According to PET-OMat-S (machine-learned potential), Ni3InSnSe2 (R-3m, No. 166) (remark: without LO-TO splitting) has a maximum zone-center phonon frequency (no LO-TO splitting) of 323 cm-1.

According to PBEsol+DMFT, SrCu2O3 (Pmmn) (-1.5% uniaxial strain along [001], other dimensions held) has a largest persistent d-electron local moment in the paramagnet of 0.789 μB and a largest instantaneous d-shell magnetic moment of 0.918 μB.

In experiments on unstrained Bi (A7, R-3m), the highest zone-centre phonon is 2.9 THz (A1g mode, pump-probe coherent phonon). At the PET-OMat-S (machine-learned potential) level, α-Bi (-0.8% biaxial strain in the (11-20) plane) (remark: without LO-TO splitting) shows a maximum zone-center phonon frequency (no LO-TO splitting) of 100 cm-1.

According to PET-OMat-S (machine-learned potential), In4AsP3 (Pm-3m, No. 221) (-1% uniaxial strain along [110]) (remark: without LO-TO splitting) has a maximum zone-center phonon frequency (no LO-TO splitting) of 223 cm-1.

According to mBEEF, TaRh2Ga (I4/mmm) has a volume of 14.4 Å³ per atom.

According to HISS, NaFeTiS4 (Cm, No. 8) (at 2.5 GPa) (remark: doubtful) has a calculated E_gap of 1.40 eV.

At the r2SCAN-L level, RuGa2 (Fddd, No. 70) (+1% biaxial strain in the (100) plane) (remark: doubtful: the gap is so narrow that the bands may be crossed or inverted) shows a calculated minimum direct band gap of 1.028 eV.

As measured, Na3Sb (hexagonal, Na3As type, P63/mmc) has a band gap of 1.1 eV (n-type). At the HSE06 level, cubic Na3Sb (-1% uniaxial strain along [001]) shows a calculated E_gap of 1.09 eV.

At the r2SCANh level, In2Ga5As6Sb (R3m) shows a calculated minimum direct band gap of 0.480 eV.

According to PBEsol, VCr3B2 (Fmm2, No. 42) (+0.8% uniaxial strain along [001]) has a volume of 9.4 Å³ per atom.

At the r2SCAN level, HfRh3B (Pm-3m) shows a volume of 13.7 Å³ per atom.

According to EAM (force field), TiPdAu2 (Pmmn, No. 59) has a bulk modulus B_0 of 148 GPa.

According to PET-MAD-S 1.6 (machine-learned potential), LaPbSbO6 (P312) (+1% biaxial strain in the (11-20) plane) has a volume of 15.1 Å³ per atom.

According to r2SCAN, MgTi5 (P-6m2) has a density of states N(E) averaged over approximately E_F ± 0.2 eV of 0.871 states/eV per atom, a Drude plasma energy ħω_p averaged over directions of 3.125 eV, a basal-plane Drude plasma energy ħω_p of 3.664 eV, a c-axis unscreened plasma energy of 1.563 eV, a direction-averaged resistivity scaling figure of merit (ρ_0λ) of 16.87 10⁻¹⁶ Ω m² and a ρλ perpendicular to the c-axis of 12.32 10⁻¹⁶ Ω m².

At the PBEsol level, GeSiO4 (C2221) (remark: without LO-TO splitting) shows a maximum zone-center phonon frequency (no LO-TO splitting) of 1089 cm-1.

According to HSE06, BaSnN2 (I-42d, No. 122) has a calculated minimum direct band gap of 2.618 eV.

At the r2SCAN level, B4P3Sb (Amm2, No. 38) shows a volume of 13.2 Å³ per atom.

According to r2SCAN+D3(BJ), CaPdO3 (P6_322, No. 182) has a formation enthalpy of -1.66 eV atom⁻¹.

According to LDA, Cu2In (Fd-3m, No. 227) has a volume of 13.9 Å³ per atom.

According to r2SCAN, In3AlAs4 (P3m1, No. 156) (-0.75% biaxial strain in the (0001) plane) (remark: without LO-TO splitting) has a maximum zone-center phonon frequency (no LO-TO splitting) of 356 cm-1.

According to PBEsol, TiSi4C5 (I-4m2, No. 119) has a bulk modulus B_0 of 208 GPa.

At the LDA level, Cu2Co2PtNi (P4/mmm) (-1% biaxial strain in the (001) plane) shows a calculated E_gap of 0.00 eV.

According to r2SCAN+rVV10, Li2TaBiO6 (R3) has a volume of 10.9 Å³ per atom.

At the WC level, ZnPd2Al4 (Cmmm, No. 65) shows a calculated E_gap of 0.00 eV.